With LAK on r²SCAN geometries, we obtain for an O atom (bonded to 1 In and 3 Zn at 1.97 to 2.15 Å) (the higher in coupling of 2 such) in amorphous phase of InGaZnO4 (270 K/ps quench) (sample 1, generated by quenching, no defect introduced) (remark: such values missed their lab check; a learned potential made the glass; the sign means little, as η is near 1) a C_Q(¹⁷O) of -1.80 MHz.